Simulation summary

| Formula | Space group | System | Method | Result |
|---|---|---|---|---|
| Ag<sub>6</sub>SnSr<sub>2</sub> | - | (10-10)-cut slab, about 10 Å thick, orientation given in the ordered crystal's axes, with gold in place of the outermost silver | r²SCAN | workfunction 2.95 eV |
| Ca<sub>2</sub>Pt<sub>2</sub>Sn | C2/m | As<sub>Sn</sub>, sublattice concentration 1/6 | GGA-PBEsol | electronic DOS in a window of about ±0.4 eV centered on the Fermi energy 0.440 states/eV per atom |
| orthorhombic TiW<sub>2</sub>MoAl<sub>12</sub> | Pmm2 | - | r²SCAN | electronic DOS in a window of about ±0.4 eV centered on the Fermi energy 0.368 states/eV per atom |
| CuGaHg<sub>2</sub>Te<sub>4</sub> | I-42m | Sb<sub>Te</sub>, sublattice concentration 1/16 | r²SCAN | length of lattice vector a 6.220 angstrom; cell length c 12.86 angstrom; mean dopant–neighbour distance over the 4 closest atoms 2.650 angstrom; ΔV<sub>atom</sub>/V<sub>atom</sub> -0.365 % |